Simulation summary

Formula  Space group  Method  Mean atomic volume [Å³/atom]
V3WSi2  No. 42  TM  13.4
ScW2Si2  No. 127  LDA  14.9